DFT results

crystal	symmetry	system	theory	remark	substitutional energy [eV]
cubic Mn-Pd-Cu compound MnPdCu4	F-43m	Re-on-Mn substitution, 1/4 substitution	vdW-DF-cx	doubtful: it includes the strain energy of another functional's geometry	1.21